Calculated properties

We ran PET-OMat-S (machine-learned potential) on Ga2Al4N5P in P3m1 (+2.25% biaxial strain in the (11-20) plane) (remark: without LO-TO splitting) and found that its top zone-centre optical mode is 760 cm⁻¹.
When Sr3In4 in Immm is calculated with PBEsol (remark: doubtful: it relaxed to a cell whose proportions differ from the given one's by over 8%; without LO-TO splitting), the top zone-centre optical mode is 155 cm⁻¹.
When Ba4ZnCd in Cmmm is calculated with r2SCAN (remark: without LO-TO splitting), the top zone-centre optical mode is 93 cm⁻¹.
When Si3Ge2Sn in I-4m2 is calculated with PET-MAD-S 1.6 (machine-learned potential) (remark: without LO-TO splitting), the top zone-centre optical mode is 459 cm⁻¹.
We ran PBEsol on ScCuMnGe2 in I-4m2 (on the lattice of YCuMnGe2) (remark: without LO-TO splitting) and found that its top zone-centre optical mode is 258 cm⁻¹.
We ran SevenNet-0 (machine-learned potential) on YSc3Cu4 in P4/mmm (remark: without LO-TO splitting) and found that its top zone-centre optical mode is 205 cm⁻¹.
When Cu2GaAlSe4 in I-4 (+5.4% shear strain between [110] and [001]) is calculated with r2SCAN (remark: without LO-TO splitting), the top zone-centre optical mode is 356 cm⁻¹.
When Ag2PtF6 in R-3 (+2.25% shear strain between [1-100] and [0001]) is calculated with r2SCAN (remark: without LO-TO splitting), the top zone-centre optical mode is 573 cm⁻¹.
We ran HSE06 on Mo2P3 in P-6m2 (+2.25% biaxial strain in the (0001) plane) (remark: without LO-TO splitting) and found that its top zone-centre optical mode is 583 cm⁻¹.
We ran PET-OMAD-S (machine-learned potential) on Ta2Pd in P4/nmm (remark: without LO-TO splitting) and found that its top zone-centre optical mode is 185 cm⁻¹.
When YWO4 in Cmmm is calculated with PBEsol (remark: without LO-TO splitting), the top zone-centre optical mode is 795 cm⁻¹.
When Cs2YbCl4 in I4/mmm (+1.5% biaxial strain in the (001) plane, other dimensions held) is calculated with SevenNet-0+D3(BJ) (machine-learned potential) (remark: without LO-TO splitting), the top zone-centre optical mode is 219 cm⁻¹.
When AgPt3 in Pmmm is calculated with PBEsol (remark: without LO-TO splitting), the top zone-centre optical mode is 195 cm⁻¹.
We ran HSE06 on InHCl in I4/mmm (at 4 GPa) (remark: doubtful: two programs disagree under PBEsol; without LO-TO splitting) and found that its top zone-centre optical mode is 4314 cm⁻¹.
We ran PBEsol on BeCu2SiSe4 in I-42m (remark: without LO-TO splitting) and found that its top zone-centre optical mode is 510 cm⁻¹.
When Ti4Ru in I4/m is calculated with MACE-MPA-0 (machine-learned potential) (remark: without LO-TO splitting), the top zone-centre optical mode is 243 cm⁻¹.
When Sn2Ge4SiC in Fmm2 (+2.4% uniaxial strain along [001]) is calculated with HSE03 (remark: without LO-TO splitting), the top zone-centre optical mode is 560 cm⁻¹.
When BeCdO2 in I-42d (at 12 GPa) is calculated with PBEsol (remark: without LO-TO splitting), the top zone-centre optical mode is 799 cm⁻¹.
We ran r2SCAN on Sc2InN3 in C2/m (remark: without LO-TO splitting) and found that its top zone-centre optical mode is 620 cm⁻¹.
We ran PBEsol on MoGe2 in P6222 (remark: without LO-TO splitting) and found that its top zone-centre optical mode is 252 cm⁻¹.
We ran HSE06 on CdRh2Sn in Fm-3m (remark: without LO-TO splitting) and found that its top zone-centre optical mode is 182 cm⁻¹.
When YZrBi in I4/mmm (on the lattice of ScZrBi) is calculated with HSE06 (remark: without LO-TO splitting), the top zone-centre optical mode is 224 cm⁻¹.
We ran r2SCAN on CdPt2In in Pmm2 (remark: without LO-TO splitting) and found that its top zone-centre optical mode is 171 cm⁻¹.
We ran PET-OMAD-S (machine-learned potential) on SrZn2In in F-43m (remark: without LO-TO splitting) and found that its top zone-centre optical mode is 169 cm⁻¹.
When ScSbSe3 in P21/m (+2% uniaxial strain along [100], other dimensions held) is calculated with rVV10 (remark: without LO-TO splitting), the top zone-centre optical mode is 244 cm⁻¹.
We ran PBEsol on AuGaS2 in I-42d (remark: without LO-TO splitting) and found that its top zone-centre optical mode is 347 cm⁻¹.
We ran r2SCAN on rutile HfO2 in P42/mnm (+2% biaxial strain in the (001) plane) (remark: without LO-TO splitting) and found that its top zone-centre optical mode is 776 cm⁻¹. Experiment gives unstrained HfO2 (monoclinic, P21/c) a highest zone-centre phonon of 774 cm⁻¹ (highest Raman-active mode, Raman spectroscopy).
When Fe3As2 in P-3m1 is calculated with SevenNet-0 (machine-learned potential) (remark: without LO-TO splitting), the top zone-centre optical mode is 260 cm⁻¹.
We ran PET-OMAD-S (machine-learned potential) on RhCuAl2 in P4/mmm (remark: without LO-TO splitting) and found that its top zone-centre optical mode is 364 cm⁻¹.
We ran PBEsol on Ga5Al2As4Sb3 in R3m (-1% biaxial strain in the (10-10) plane) (remark: without LO-TO splitting) and found that its top zone-centre optical mode is 367 cm⁻¹.
We ran PBEsol on Na2YScSeS3 in Pm (remark: without LO-TO splitting) and found that its top zone-centre optical mode is 295 cm⁻¹.
We ran r²SCAN+D3(BJ)-ATM on BaHfSb2O8 in C2/m (on the lattice of BaHfAs2O8) (remark: without LO-TO splitting) and found that its top zone-centre optical mode is 879 cm⁻¹.